compound; space group; system; functional; remark; surface energy σ [J/m^2]
CaIrSn; P4/nmm, no. 129; (100)-oriented surface, 11.0 Å thick film; GGA-PBEsol; -; 0.99
MnPt2Cu6; C2/m, no. 12; (100)-oriented surface, 21.0 Å thick film; r²SCAN; not the ground state; 1.86
MoPd8; I4/mmm, no. 139; (110)-oriented surface, 17.4 Å thick film; r²SCAN; -; 1.58
Li2RuSnO6; Pnn2, no. 34; (100)-oriented surface, 4.9 Å thick film; GGA-PBEsol; -; 0.60
LaPd4Sn2; P42/mnm, no. 136; (100)-oriented surface, 8.0 Å thick film; MACE-MPA-0 (machine-learned potential); -; 0.89
CoNiGe; P-62m; (10-10) surface, 5.7 Å film; PET-OMat-S (machine-learned potential); -; 1.76
AlVO4; Cmcm, no. 63; (110)-oriented surface, 9.1 Å thick film; WC; doubtful: it includes the strain energy of another functional's geometry; 1.48
InGa4P4As; R3m, no. 160; (11-20)-oriented surface, 5.9 Å thick film; r²SCAN; -; 0.84
Ge3SSeTe; Cm, no. 8; (010)-oriented surface, 5.9 Å thick film; GGA-PBEsol; -; 0.43
Pd2Au3Sn2; C2/m, no. 12; (100)-oriented surface, 13.8 Å thick film; LDA; doubtful: it includes the strain energy of another functional's geometry; 1.23
ScAg8; I4/mmm; (100) surface, 8.6 Å film; HSE; doubtful: it includes the strain energy of another functional's geometry; 0.94
RbTlO; C2/m, no. 12; (010)-oriented surface, 11.0 Å thick film; HISS+SOC; doubtful: it includes the strain energy of another functional's geometry; 0.26
MnFeS3; P21/m; (110) surface, 11.2 Å film; HSE; doubtful: it includes the strain energy of another functional's geometry; 1.01
IrPdSi2; Pmc21, no. 26; (110)-oriented surface, 9.0 Å thick film; GGA-PBEsol; -; 1.72
Sr4CaO5; I4/m; (110) surface, 22.6 Å film; GGA-PBEsol; -; 0.94
Co8Ga; I4/mmm, no. 139; (001)-oriented surface, 3.5 Å thick film; r²SCAN; -; 2.22
Sc2IrPt; P4/mmm, no. 123; (110)-oriented surface, 9.1 Å thick film; N12; doubtful: it includes the strain energy of another functional's geometry; 1.61
RbKCaH4; I4mm; (100) surface, 8.8 Å film; HSE12s; doubtful: it includes the strain energy of another functional's geometry; 0.27
InGaSb2; Pmc21; (110) surface, 11.6 Å film; SevenNet-l3i5+D3(BJ) (machine-learned potential); -; 0.51
Mg4Pd5Au; P4/mmm, no. 123; (110)-oriented surface, 4.5 Å thick film; GGA-PBEsol; -; 1.18
Sr4Ca3Zn2; C2/m; (010) surface, 8.5 Å film; GGA-PBEsol; -; 0.50
Ti4InGeN2; P-6m2, no. 187; (11-20)-oriented surface, 4.5 Å thick film; r²SCAN; -; 1.90
LaNiSiN; P4/nmm; (100) surface, 5.7 Å film; LDA; doubtful: it includes the strain energy of another functional's geometry; 1.82
Pb2SeTe; Pmn21, no. 31; (110)-oriented surface, 12.6 Å thick film; MS2; doubtful: it includes the strain energy of another functional's geometry; 0.38